Simulation summary

We ran r²SCAN on the (010) face of MgCd₂O₃ (space group Cc) (5.2 Å thick) and found that its electron affinity is 3.98 eV.
We ran r²SCAN on Ca₇In₃O₂ (space group Cmmm) and found that its a-axis length is 4.814 Å, its b lattice parameter is 23.93 Å and its lattice constant c is 4.938 Å.
When Hf substituting for V in V2AlC MAX phase (space group P63/mmc) (1 in 16) is calculated with optB86b-vdW (remark: doubtful: it includes the strain energy of another functional's geometry), the energy of substitution is 0.26 eV.
We ran LDA on a neutral Si vacancy (site 6 of 7) in Ge₅Si₇ (space group Pm) (Si-rich limit, 24-atom supercell) (remark: doubtful: it includes the strain energy of another functional's geometry) and found that its energy of formation is 2.78 eV.
We ran HSE06+D3(BJ) on Ge on the Bi site (site 3 of 4) in Bi₄Sb₂S₂Te₇ (space group P1) (1/8 substitution) and found that its calculated energy gap between occupied and unoccupied states is 0.000 eV.
We ran r²SCAN on the (311) face of CmO₂ (space group Fm3̄m) (9.7 Å thick) (remark: doubtful) and found that its vacuum work function is 4.87 eV.
We ran r²SCAN on Se on the S site (3-fold site) in Mo₄GaS₈ (space group F4̄3m) (with 12.5% selenium) and found that its a-axis length is 9.823 Å, its average distance from the dopant site to its 3 nearest neighbors is 2.456 Å and its change in average atomic volume is 1.264 %.
When neutral Mg on the Zn site in ordered Mg₀.₈₇₅Zn₀.₁₂₅ (space group P3m1) (Mg-rich limit, 72-atom supercell) is calculated with GGA-PBEsol, the energy of formation is 0.00 eV.
When Na₂ScSbSe₂S₂ (space group P2/m) is calculated with GGA-PBEsol, the avg. distance from Se to its 6 NNs is 2.829 Å and the avg. distance from S to its 6 NNs is 2.835 Å.
When neutral Lu on the La site (site 2 of 2) in La₂YLu₃O₉ (space group P3m1) (simulation box of 60 atoms) is calculated with r²SCAN (remark: doubtful: a reported test of magnetic order or of stability may not show what is said of it), the maximum host-atom displacement Δr_max is 0.744 Å.
We ran r²SCAN on the (112̄0) face of Be₂Hf (space group P6/mmm) (5.6 Å thick) and found that its mean nearest-neighbour (NN) spacing is 2.316 Å, its geometric slab thickness excluding atomic radii is 3.709 Å and its shortest nearest-neighbor distance is 2.155 Å.
We ran r²SCAN on a neutral Sn vacancy (8-fold site) in Pt3Sn2 (space group Cmcm) (30-atom cell) and found that its mean outward relaxation of the nearest neighbours around the defect is -0.035 Å and its maximum host-atom displacement Δr_max is 0.095 Å.